Simulation summary

DFT-r2SCAN predicts that Sc5Zn4In [P4/mmm] has a shear modulus of 47.1 GPa, a Young's modulus of 118 GPa, a Poisson ratio of 0.26, a density of 5.19 g/cm³, a hydrostatic bulk modulus of 80.5 GPa and a universal anisotropy index of 1.5. DFT-r2SCAN gives Li2HfS3 [C2/m] a shear modulus of 35.4 GPa, a Young's modulus of 86.5 GPa, a Poisson ratio of 0.22, a density of 4.49 g/cm³, a hydrostatic bulk modulus of 51.1 GPa and a universal anisotropy index of 0.34. r2SCAN+rVV10 predicts that CsYbS2 [P63/mmc] has a shear modulus of 26.3 GPa, a Young's modulus of 66.2 GPa, a Poisson ratio of 0.26, a density of 5.51 g/cm³, a hydrostatic bulk modulus of 45.2 GPa and a universal anisotropy index of 0.02. DFT-r2SCAN gives NaGeNbO5 [P21/c] a shear modulus of 44.9 GPa, a Young's modulus of 114 GPa, a Poisson ratio of 0.27, a density of 4.33 g/cm³, a hydrostatic bulk modulus of 73.4 GPa and a universal anisotropy index of 0.94.